Computed values

r2SCAN+rVV10 gives a free-standing (110) film of 5 cation layers cut from polar orthorhombic (Pmn21) HfO2 (indexed on a 3.4 × 5.1 × 3.8 Å cell, at +1.5% biaxial strain, bare) (remark: not checked against measurements) a tension-positive in-plane stress of the strain-matched bulk in the direction of the 7.34 Å cell edge of 5.75 GPa, an in-plane stress perpendicular to the 7.34 Å cell edge in the bulk crystal at the same strain (tensile positive) of 5.20 GPa, a bulk shear stress magnitude τ at the same strain (in-plane, along the 7.34 Å cell edge) of 0.53 GPa, a surface stress along the 7.34 Å cell edge (tensile positive) of 3.00 N/m, a surface stress f⊥ (perpendicular to the 7.34 Å cell edge, positive for tension) of 2.25 N/m and a magnitude of the surface stress fxy (x along the 7.34 Å cell edge) of 0.77 N/m.